r2SCAN+U run on MnGe(P2O7)2 (P1) finished: density = 3.33 g/cc, energy relative to the most stable decomposition products = 10 meV/atom
r2SCAN+rVV10 run on Si(CN2)2 (Pn-3m) finished: density = 1.23 g/cc, energy relative to the most stable decomposition products = 259 meV/atom, cohesion energy = 5.84 eV/atom
r2SCAN+rVV10 run on tetragonal Sr₂Rh₇P₆ (P4̄2₁m) finished: density = 7.15 g/cc, energy relative to the most stable decomposition products = 8 meV/atom, cohesion energy = 5.39 eV/atom, DOS at the Fermi level = 0.46 per eV per atom
r2SCAN run on tetragonal Dy₂O₂Te (I4/mmm) finished: density = 8.46 g/cc, energy relative to the most stable decomposition products = 8 meV/atom
r2SCAN+rVV10 run on Y3HgTe2 (Immm) finished: density = 6.96 g/cc, energy relative to the most stable decomposition products = 9 meV/atom, cohesion energy = 4.38 eV/atom, DOS at the Fermi level = 0.38 per eV per atom
r2SCAN run on monoclinic Fe₈Co₂Si (C2/m) finished: density = 7.85 g/cc, energy relative to the most stable decomposition products = 16 meV/atom, cohesion energy = 4.84 eV/atom, DOS at the Fermi level = 0.40 per eV per atom
r2SCAN run on orthorhombic GdNpTe₄ (Imm2) finished: density = 7.89 g/cc, energy relative to the most stable decomposition products = 15 meV/atom, cohesion energy = 4.23 eV/atom, DOS at the Fermi level = 0.32 per eV per atom
r2SCAN+rVV10 run on InGaTe (P3m1) finished: density = 6.45 g/cc, energy relative to the most stable decomposition products = 109 meV/atom, cohesion energy = 2.91 eV/atom, DOS at the Fermi level = 0.29 per eV per atom